zircon (ZrSiO$_{4}$), defect pair of a zirconium-site vacancy and phosphorus incorporated on the silicon sublattice ($\mathrm{V_{Zr}}$–$\mathrm{P_{Si}}$), charge 0, spin 1/2, about C1 symmetry, nucleus: O with 1 Si at 1.70 Å and 1 Zr at 2.38 Å, with the most spin | HSE06 (remark: this charge is never the stable one) | principal component of A(¹⁷O) with the smallest absolute value 89.4 MHz | principal component of A(¹⁷O) with the second-largest magnitude 92.7 MHz | ¹⁷O principal hyperfine coupling constant (largest in magnitude) -303 MHz | core-polarization contribution to the ¹⁷O isotropic hyperfine coupling constant 110 MHz
perovskite polymorph of PbTiO$_{3}$, film with -2% biaxial strain in the (110) plane, Pm symmetry | LDA (remark: not checked against measurements; one mode may be slightly unstable) | strain energy E$_{strain}$ relative to the zero-stress cell 27.6 meV per formula unit | average in-plane stress (tensile positive) -4.0 GPa
a single Nb adatom at an A step (with a square microfacet) of Pt(111) | PBEsol (remark: the same calculation in r2SCAN+rVV10 missed its lab check on metal adatoms; one such structure, met by chance) | E$_{ad}$ from the free atom, after surface incorporation or rearrangement -9.549 eV
AlN(0001) with 75% F coverage relative to the top-layer Al sites, surface Al atom (bonded to 3 N, and to Cl of the adsorbate; 1.7 Å below the adsorbate-free surface's top heavy atom; one of 2 alike) beside intact adsorbed AlCl3, adsorbate coverage of 1.00 per nm² | HSE06 ΔSCF on r2SCAN+rVV10 geometries (remark: its lab check passed, but had no case like this; the slab has an unscreened polarization field; partly dissociated, with a bond stretched by over 18%; the slab's own field lowers the top's lines by roughly 0.55 eV against the substrate's; at best metastable, as a reacted form is lower; a bond of the surface opens) | Al 2p3/2 core-level shift with respect to the substrate line 0.17 eV